Simulation summary

R-Nb2O5 was studied in PBE0@PBE, where its calculated lowest direct bandgap equals 5.586 eV. Experimentally, Nb2O5 (orthorhombic, Pbam) has a band gap of 3.5 eV.

Within HSE06, monoclinic RuP4 is found to have a calculated lowest direct bandgap of 1.667 eV. Experimentally, it has a band gap of 0.38 eV (r, CdP4 type, powder, 300 to 500 K, thermal gap, twice the resistivity activation energy, resistivity vs temperature).

Within PET-OMat-S (machine-learned potential), Y4Ga3BN8 (Pm, monoclinic) (remark: without LO-TO splitting) is found to have a highest Γ-point phonon frequency of 1607 1/cm.

Within WC, PtIr3GeSi3 (Pm, monoclinic) (+2.4% [010] uniaxial strain) is found to have a near-Fermi-level density of states (DOS, window half-width ≈ 0.2 eV) of 0.314 states/eV per atom.

ordered Zr0.25Ti0.75O2 (P2, monoclinic) was studied in PBEsol, where its calculated lowest direct bandgap equals 2.792 eV.

Cs4TlNbBr12 (R-3m, rhombohedral) was studied in HSE06@PBE, where its calculated lowest direct bandgap equals 2.024 eV.

ordered Ba0.5Sr0.5TiO3 (Pmm2, orthorhombic) (+0.8% [001] uniaxial strain) was studied in r²SCAN, where its longest center-to-vertex distance in the O coordination polyhedron equals 2.118 Å.

MnVAs2 (P-3m1, trigonal) was studied in LDA (remark: doubtful: it includes the strain energy of another functional's geometry), where its formation enthalpy equals -0.28 eV atom⁻¹.

Within GW (G₀W₀@PBEsol), Y2O2Te (I4/mmm, tetragonal) is found to have a calculated energy band gap of 2.04 eV.

Ga5AlAs6 (R3, rhombohedral) was studied in LDA (remark: doubtful: it includes the strain energy of another functional's geometry), where its formation enthalpy equals -0.32 eV atom⁻¹.

Within PBE, Cu6STeCl2 (C2, monoclinic) (remark: doubtful) is found to have a harmonic average of the effective mass of holes over crystal directions of 0.930 mₑ.

Within PBEsol, LiLaTa2O6 (P4/mmm, tetragonal) is found to have a formation enthalpy of -2.81 eV atom⁻¹.

ordered Sn0.5Ge0.5 (Pmma, orthorhombic) (+1.6% [100] uniaxial strain) was studied in LAK, where its calculated energy band gap equals 0.00 eV.

Within SevenNet-l3i5 (machine-learned potential), Fe2Ni5 (C2/m, monoclinic) (biaxially strained by +4.5% in the (001) plane, cell otherwise fixed) is found to have a strain energy per atom of 48.24 meV per atom and a mean in-plane normal stress in the tension-positive convention of 15.04 GPa.

Within PET-OMat-S (machine-learned potential), YSc2N3 (P21/m, monoclinic) is found to have a cell volume per atom of 12.6 Å³/atom.

FeMn2Pt (Pmmm) was studied in PET-OMat-S (machine-learned potential) (remark: not the ground state), where its formation enthalpy equals -0.09 eV atom⁻¹.

Al3S4 (Fd-3m, cubic) was studied in vdW-DF-C09, where its near-Fermi-level density of states (DOS, window half-width ≈ 0.4 eV) equals 0.234 states/eV per atom.

ordered Sn0.2Si0.8C (P3m1, trigonal) (+1.5% [11-20] uniaxial strain) was studied in PBEsol, where its lowest optical phonon frequency at Γ (imaginary shown as negative) equals 99.51 1/cm, its average ε∞ equals 7.705 and its static refractive index n(0) averaged over directions equals 2.776.

NaLiSe (F-43m) (-0.75% biaxial strain in the (001) plane) was studied in LDA, where its harmonic average of the effective mass of holes over crystal directions equals 0.653 mₑ, its strain energy per atom equals 0.499 meV per atom and its mean in-plane normal stress in the tension-positive convention equals -0.480 GPa.

Within optB88-vdW, zinc-blende BAs is found to have a formation enthalpy of -0.03 eV atom⁻¹.

Within LDA, LaAs (P63/mmc, hexagonal) (under 1 GPa pressure) (remark: doubtful) is found to have a near-Fermi-level density of states (DOS, window half-width ≈ 0.2 eV) of 0.128 states/eV per atom.

Within PBE, TiSi2O6 (C2, monoclinic) (remark: doubtful) is found to have a harmonic average of the effective mass of holes over crystal directions of 2.646 mₑ.

Nb2GeC (P3m1, trigonal) was studied in LDA, where its lowest optical phonon frequency at Γ (imaginary shown as negative) equals 35.78 1/cm.

ordered Ge0.375Si0.625 (P3m1, trigonal) was studied in PET-MAD-S 1.6 (machine-learned potential), where its cell volume per atom equals 21.1 Å³/atom.

Within PBE, Pd2Ni2SiGe3 (Pm) (+3.6% biaxial strain in the (001) plane, other dimensions held) is found to have an average nearest-neighbor distance of 2.434 Å, a shortest Ge–X distance (X in the first shell) of 2.396 Å and a longest center-to-vertex distance in the Ge coordination polyhedron of 2.921 Å.

Within GFN1-xTB (tight binding), GeSi2 (I-4m2, tetragonal) (remark: without LO-TO splitting) is found to have a highest Γ-point phonon frequency of 433 1/cm.

HfTaTi2O8 (P-4m2, tetragonal) was studied in SevenNet-l3i5 (machine-learned potential), where its cell volume per atom equals 10.6 Å³/atom.

Within rev-vdW-DF2, Cd3Br4Cl2 (P-1) (-1.2% biaxial strain in the (100) plane) is found to have a strain energy per atom of 1.878 meV per atom and a mean in-plane normal stress in the tension-positive convention of -0.742 GPa.

Within PBE, IrNi3Si4 (R3, rhombohedral) is found to have a formation enthalpy of -0.46 eV atom⁻¹.

Within PBE, Ag11CuSn4 (Amm2) (+2.4% biaxial strain in the (001) plane, other dimensions held) is found to have an average nearest-neighbor distance of 2.981 Å, a shortest Sn–X distance (X in the first shell) of 2.981 Å and a longest center-to-vertex distance in the Sn coordination polyhedron of 3.166 Å.

NaOH (Pbcm) (+0.75% biaxial strain in the (010) plane) was studied in PBEsol, where its harmonic average of the effective mass of holes over crystal directions equals 1.340 mₑ.

Within LDA, ordered GaTe0.5S0.5 (R-3m, rhombohedral) is found to have a near-Fermi-level density of states (DOS, window half-width ≈ 0.2 eV) of 0.438 states/eV per atom and a mean magnitude of the group velocity on the Fermi surface of 8.274 10⁵ m/s.